Calculated properties

[HSE06+D3(BJ)] TiZr2S6 (C2/m) (remark: doubtful): electron effective mass m* = 0.60 m0
[r2SCAN] trigonal Cd2HgZn3Se6 (P3m1): electron effective mass m* = 0.08 m0
[r2SCAN+rVV10] monoclinic ordered Cd0.5Zn0.5AlInO4 (Cm): electron effective mass m* = 0.27 m0
[WC] trigonal ordered Na0.5Li0.5BeP (P-3m1): electron effective mass m* = 0.40 m0
[GLLB-SC] trigonal Sc2GaN3 (P-3m1): electron effective mass m* = 0.45 m0
[PBEsol] Sr2CdO3 (I4/mmm): electron effective mass m* = 0.31 m0
[HSE06] tetragonal Ga4P2BiSb (P-4m2): electron effective mass m* = 0.04 m0
[r2SCAN] rhombohedral ordered In0.4Al0.6Sb0.8As0.2 (R3m) (remark: doubtful: the gap is so narrow that the bands may be inverted): electron effective mass m* = 0.06 m0
[PBEsol] half-Heusler TiNiSi: electron effective mass m* = 0.85 m0
[optB88-vdW] Sn2ZrF8 (C2/m) (remark: doubtful): electron effective mass m* = 1.30 m0
[r2SCAN] orthorhombic ordered Na0.8Cs0.2I (Immm): electron effective mass m* = 0.32 m0
[PBEsol] orthorhombic ordered Sn0.5Ge0.25Si0.25O2 (Imm2): electron effective mass m* = 0.24 m0
[MS2] orthorhombic SnGe4Si (Imm2) (remark: doubtful: the gap is so narrow that the bands may be inverted): electron effective mass m* = 0.13 m0
[SG4] Zn2Sn2P3Sb (C2): electron effective mass m* = 0.05 m0
[BEEF-vdW] cubic LiYPdSn (F-43m) (remark: doubtful: the gap is so narrow that the bands may be inverted): electron effective mass m* = 0.64 m0
[rev-vdW-DF2] Ca2SnS3 (Immm) (remark: doubtful: the cell's symmetry or starting geometry may have kept it from a lower structure): electron effective mass m* = 0.22 m0
[PBEsol] Hf2N2Se (P63/mmc): electron effective mass m* = 0.42 m0
[GAM] CaInLiS3 (C2/m): electron effective mass m* = 1.00 m0
[r2SCAN+rVV10] HgPb3STe3 (R3m): electron effective mass m* = 0.42 m0
[MS-B86bl] tetragonal GaB4As4Sb (I-4): electron effective mass m* = 0.30 m0
[PBEsol] orthorhombic Na2AgCl3 (Immm): electron effective mass m* = 0.37 m0
[LDA] Cs2CaS2 (Ibam): electron effective mass m* = 0.32 m0
[AM05] HgHfF6 (R-3) (remark: doubtful: it relaxed to a cell whose proportions differ from the given one's by over 8%): electron effective mass m* = 0.68 m0
[rVV10] orthorhombic ScLuTe3 (Cmc2_1) (remark: doubtful): electron effective mass m* = 0.69 m0
[PBEsol] LiYPdSi (F-43m): electron effective mass m* = 0.49 m0
[PBEsol] orthorhombic ordered Sr0.5Ca0.5SnO3 (Imm2): electron effective mass m* = 0.36 m0
[LDA] orthorhombic ordered Cs0.25Rb0.5K0.25I (Cmmm): electron effective mass m* = 0.29 m0
[mTASK] rhombohedral CdBe3Se3Te (R3m): electron effective mass m* = 0.28 m0
[LDA] monoclinic ordered YAgTe0.5S0.5Se (Cm): electron effective mass m* = 0.35 m0
[r2SCAN] rhombohedral Sr2SbBr (R-3m) (remark: doubtful): electron effective mass m* = 0.30 m0
[optB88-vdW] RbTlO2 (R-3m), on the lattice of RbLaO2: electron effective mass m* = 0.23 m0
[r2SCAN] tetragonal HgTl2Cl2 (I4/mmm): electron effective mass m* = 0.35 m0